Relaxed structures from a DFT study of the aqueous oxidation of the Ge-Ge bond of GeH(OH)2-GeH3 (a cluster model of germanium) by H2O2 with NH3; 3 further explicit waters, its parts already together, multistep oxidation

They can include metastable forms and fragments. Learned potentials proposed many of the starting structures.

The reactants' complex (2 Ge, 17 H, 1 N and 7 O atoms, singlet), relaxed in B3LYP-D4 in a continuum of water:
27
pbc="F F F"
O 0.571 -1.318 -0.446
Ge -1.135 -1.869 -0.768
O -2.073 -0.377 -1.229
Ge -2.081 -2.889 1.236
O -0.071 1.908 0.911
O 0.756 0.792 1.302
N 3.184 1.67 0.751
O -0.284 1.698 -1.739
O -2.664 0.923 1.147
O 1.871 0.048 -2.402
H 0.596 -0.596 0.232
H -1.016 -2.68 -2.066
H -2.403 0.073 -0.412
H -1.288 -4.162 1.579
H -3.557 -3.245 0.987
H -1.978 -1.886 2.399
H -0.096 1.848 -0.094
H 1.718 1.141 1.119
H 3.825 0.893 0.567
H 3.17 2.246 -0.094
H 3.612 2.236 1.488
H 0.534 1.248 -2.052
H -0.949 0.971 -1.697
H -1.754 1.301 1.191
H -2.681 0.238 1.833
H 1.468 -0.535 -1.708
H 2.725 0.322 -2.035

The products' complex (2 Ge, 17 H, 1 N and 7 O atoms, singlet), relaxed in B3LYP-D4 in a continuum of water:
27
pbc="F F F"
O -0.228 0.179 1.43
Ge 0.882 1.551 1.183
O 0.666 2.167 -0.466
Ge -1.184 -0.257 2.931
O 1.355 0.413 -2.412
O 2.766 -1.233 -0.636
N -2.477 0.514 -0.825
O 2.5 0.757 1.329
O -0.99 -1.046 -2.436
O 0.179 -2.106 -0.123
H 1.944 -0.178 -1.887
H 0.676 2.684 2.182
H 0.912 1.515 -1.181
H -1.303 1.018 3.778
H -2.532 -0.748 2.39
H -0.392 -1.365 3.642
H 0.533 -0.116 -2.538
H 1.907 -1.688 -0.462
H -2.605 1.483 -1.127
H -1.88 0.533 0.007
H -3.394 0.17 -0.535
H 3.23 1.397 1.305
H 2.795 -0.548 0.067
H -1.495 -1.44 -3.162
H -1.636 -0.46 -1.909
H 0.018 -1.309 0.432
H -0.25 -1.884 -0.979

An intermediate (2 Ge, 17 H, 1 N and 7 O atoms, singlet), relaxed in B3LYP-D4 in a continuum of water:
27
pbc="F F F"
O -2.527 -1.529 0.464
Ge -0.58 -1.347 0.298
O -0.733 0.096 -0.871
Ge -0.203 -0.747 2.644
O 1.459 -1.211 0.139
O 2.006 -1.737 -1.102
N 2.443 1.272 0.442
O -0.127 2.476 0.283
O 1.227 0.371 -2.679
O -3.457 -0.278 -1.708
H -2.88 -0.956 1.162
H -0.511 -2.699 -0.439
H -1.629 0.111 -1.271
H 1.037 0.146 2.838
H -1.439 0.011 3.177
H -0.02 -2.019 3.498
H -3.253 -0.849 -0.916
H 1.844 -0.997 -1.741
H 1.589 1.872 0.45
H 3.049 1.541 -0.338
H 2.116 0.258 0.329
H -0.575 2.533 1.14
H -0.442 1.623 -0.116
H 0.458 0.367 -2.048
H 1.7 1.197 -2.499
H 2.957 1.386 1.321
H -3.508 -0.891 -2.457
